Simulation summary

At the DD-PBE0 on HSE06 geometries level, a Ba-for-Hf substitution next to a Zr-for-Hf substitution in monoclinic HfO₂ (charge -1, spin 1/2, about C1 symmetry, nucleus: Hf with 7 O at 2.04 to 2.21 Å, 2.16 Å from the atom with the most spin) (remark: this charge is never the stable one; the isotropic part lacks core polarization) shows an isotropic component of the ¹⁷⁷Hf hyperfine tensor of -9.24 MHz and an axial part (A∥ − A_iso)/2 of the ¹⁷⁷Hf hyperfine tensor of -0.48 MHz.

According to HSE06 hybrid DFT, a La-for-Zr substitution next to a Si-for-Hf substitution in ordered Hf₀.₅Zr₀.₅O₂ (Pc, #7) (polar orthorhombic phase, Hf and Zr in alternate (001) planes, charge 0, spin 1/2, about C1 symmetry, nucleus: Hf with 7 O at 2.09 to 2.32 Å, 3.44 Å from the atom with the most spin) (remark: a lower, rearranged state exists; the isotropic part lacks core polarization) has an isotropic component of the ¹⁷⁷Hf hyperfine tensor of -11.3 MHz and an axial part (A∥ − A_iso)/2 of the ¹⁷⁷Hf hyperfine tensor of 0.37 MHz.